Calculated properties

## silicon oxycarbide (amorphous, 9 at% C, 0 at% H, model formula Si₄₂C₁₀O₆₄), reaction Si-O + H2S → Si-SH + H-O of one molecule with one Si-O bond, single typical site: bond length 1.67 Å, Si under attack with 3 O and 1 C neighbors, departing O with 2 Si neighbors and a bond angle of 131°
rev-vdW-DF2 on r2SCAN+rVV10 geometries results
remark: not checked against measurements; the glass is a bond-switching model
pre-reactive complex energy relative to the separated reactants (free molecule and empty glass): -0.47 eV

## regular-density glassy SiO₂ (structure created by bond switching), reaction Si-O + HCl → Si-Cl + H-O of one molecule with one Si-O bond, attack on the Si of an SiO4 unit at one 1.62 Å bond chosen for a low saddle point, leaving O shared by 2 Si with a bridging angle of 122°
r2SCAN+rVV10 results
remark: not checked against measurements; the glass is a bond-switching model
pre-reactive complex energy relative to the separated reactants (free molecule and empty glass): -0.13 eV

## amorphous phase of Y₂O₃, reaction Y-O + NH3 → Y-NH2 + H-O of one molecule with one Y-O bond, a single bond of length 2.12 Å selected for low TS energy, target Y bound to 5 O, departing O bound to 4 Y at 96°, 98° and 160° from the bond
r2SCAN+rVV10 results
remark: not checked against measurements; a learned potential made the glass; other bonds change too; the search is unsure in glasses with a metal
pre-reactive complex energy relative to the separated reactants (free molecule and empty glass): -0.31 eV

## amorphous phase of As₂Se₃, reaction As-Se + HCl → As-Cl + H-Se of one molecule with one As-Se bond, site selected as typical, As–Se distance 2.42 Å, first shell of 3 Se for the attacked As and 2 As for the leaving Se, As–Se–As = 100°
rev-vdW-DF2 on r2SCAN+rVV10 geometries results
remark: not checked against measurements; a learned potential made the glass
pre-reactive complex energy relative to the separated reactants (free molecule and empty glass): 0.75 eV